DFT results

product complex of the gas-phase protolysis Cu(iPr-amd) + CH3OH → Cu(CH3O) + HiPr-amd, singlet; HiPr-amd: N,N'-diisopropylacetamidine, iPr-amd: N,N'-diisopropylacetamidinate | PBE0-D3(BJ)//ωB97X-D3(BJ) (remark: not checked against measurements) | relative enthalpy at 298 K (vs. separated reactants) -141.4 kJ mol⁻¹